First-principles data

Calculations on Sr2CaUAs4 (P2/m, #10) with r2SCAN+rVV10 yield a density of states at the Fermi energy including spin-orbit interaction of 0.26 per eV per atom.
With r2SCAN meta-GGA, we obtain for Pa2Ir6B (Fm-3m, #225) a density of states at the Fermi energy including spin-orbit interaction of 0.50 per eV per atom.
Calculations on Au2GaAl6 (Immm, #71) with r2SCAN meta-GGA yield a density of states at the Fermi energy including spin-orbit interaction of 0.18 per eV per atom.
Calculations on Ba2RhPtZn6 (Fm-3m, #225) with r2SCAN meta-GGA yield a density of states at the Fermi energy including spin-orbit interaction of 0.23 per eV per atom.
With r2SCAN meta-GGA, we obtain for Ca2Pt6AsP (Pmmn, #59) a density of states at the Fermi energy including spin-orbit interaction of 0.35 per eV per atom.
With r2SCAN meta-GGA, we obtain for Zr10CrSb4As (I422, #97) a density of states at the Fermi energy including spin-orbit interaction of 0.71 per eV per atom.
Calculations on HfZrRh2Cu2In2 (P-4m2, #115) with r2SCAN meta-GGA yield a density of states at the Fermi energy including spin-orbit interaction of 0.60 per eV per atom.
With r2SCAN meta-GGA, we obtain for Zr2Pd2AgAuIn2 (P-4m2) a density of states at the Fermi energy including spin-orbit interaction of 0.40 per eV per atom.
With r2SCAN meta-GGA, we obtain for KIr2O6 (P-31m) a density of states at the Fermi energy including spin-orbit interaction of 0.19 per eV per atom and a cohesion energy calculated with SO coupling of 4.43 eV per atom.
Calculations on La6RhAu2C (P21/c) with r2SCAN meta-GGA yield a density of states at the Fermi energy including spin-orbit interaction of 0.90 per eV per atom.
Calculations on Pd5BiSe (P4/mmm, #123) with r2SCAN meta-GGA yield a density of states at the Fermi energy including spin-orbit interaction of 0.62 per eV per atom.
Calculations on HfNb2Si2 (P4/mbm, #127) with r2SCAN meta-GGA yield a density of states at the Fermi energy including spin-orbit interaction of 0.21 per eV per atom and a cohesion energy calculated with SO coupling of 6.41 eV per atom.
Calculations on Cs2DyNp3O12 (R-3m) with r2SCAN meta-GGA yield a density of states at the Fermi energy including spin-orbit interaction of 0.69 per eV per atom.
With r2SCAN meta-GGA, we obtain for Ta2NbMo8 (C2/m, #12) a density of states at the Fermi energy including spin-orbit interaction of 0.48 per eV per atom.
Calculations on Ti3TaRh4 (Pmma, #51) with r2SCAN meta-GGA yield a density of states at the Fermi energy including spin-orbit interaction of 0.81 per eV per atom and a cohesion energy calculated with SO coupling of 6.01 eV per atom.
With r2SCAN+rVV10, we obtain for La8PtAs3Te4 (R-3m, #166) a density of states at the Fermi energy including spin-orbit interaction of 0.41 per eV per atom.
Calculations on TlCu2GaS4 (I-42m, #121) with r2SCAN meta-GGA yield a density of states at the Fermi energy including spin-orbit interaction of 0.00 per eV per atom.
With r2SCAN+rVV10, we obtain for Gd5Bi3 (Pnma, #62) a density of states at the Fermi energy including spin-orbit interaction of 0.34 per eV per atom.
With r2SCAN meta-GGA, we obtain for Hf3AuIn2 (P4/mmm, #123) a density of states at the Fermi energy including spin-orbit interaction of 0.56 per eV per atom.
With r2SCAN meta-GGA, we obtain for TaNiIrAl (F-43m, #216) a density of states at the Fermi energy including spin-orbit interaction of 0.62 per eV per atom and a cohesion energy calculated with SO coupling of 6.14 eV per atom.
With r2SCAN+rVV10, we obtain for Na2Ag2UTe4 (C2/m, #12) a density of states at the Fermi energy including spin-orbit interaction of 0.28 per eV per atom.
With r2SCAN meta-GGA, we obtain for Ba2Au2Ge (C2/m) a density of states at the Fermi energy including spin-orbit interaction of 0.42 per eV per atom.
Calculations on Zr4SbAsP2 (P-6m2, #187) with r2SCAN meta-GGA yield a density of states at the Fermi energy including spin-orbit interaction of 0.25 per eV per atom.
Calculations on Nb3W2Mo2 (P-1, #2) with r2SCAN meta-GGA yield a density of states at the Fermi energy including spin-orbit interaction of 0.51 per eV per atom.